Calculated properties

At the MACE-MPA-0 (machine-learned potential) level, ordered In₀.₅Al₁.₅O₃ (space group #146) shows an arithmetic mean of the Voigt and Reuss shear moduli of 109.0 GPa, an isotropic Young's modulus in the Voigt–Reuss–Hill (VRH) scheme of 277.3 GPa, a C11 of 382.7 GPa, a C12 of 153.5 GPa, a C13 of 105.4 GPa and a C33 of 338.7 GPa. At the CHGNet 0.3.0 (machine-learned potential) level, FeSbO₄ (space group #109) shows an arithmetic mean of the Voigt and Reuss shear moduli of 57.79 GPa, an isotropic Young's modulus in the Voigt–Reuss–Hill (VRH) scheme of 151.3 GPa, a C11 of 257.9 GPa, a C12 of 14.61 GPa, a C13 of 97.57 GPa and a C33 of 281.8 GPa.